Simulation summary

MS2 run on monoclinic ZrTi3O8 (Pm, No. 6) finished: theoretical E_gap = 3.26 eV